Within r2SCAN meta-GGA, D022 hafnium trialuminide is found to have a volume of 17.0 Å³/atom.
Mn3Br8 (manganese bromide) [#12] was studied in r2SCAN+rVV10, where its volume equals 27.0 Å³/atom.